- tetragonal Sn3Te (#123), (110) face, t_film = 6.1 Å: HSE electron work function 4.58 eV